LaAg2Pb2 intermetallic (space group I4/mmm) | DFT (r2SCAN) | ΔH_f: -0.31 eV per atom
potassium barium antimonide KBaSb (space group P63/mmc) | DFT-LDA (remark: doubtful: it includes the strain energy of another functional's geometry) | ΔH_f: -0.84 eV per atom
Sr2Ag4ZnGe3 (space group P-4m2) | DFT (PBEsol) | ΔH_f: -0.31 eV per atom
CaZnOS (space group P63mc) | LAK (remark: doubtful: it includes the strain energy of another functional's geometry) | ΔH_f: -2.16 eV per atom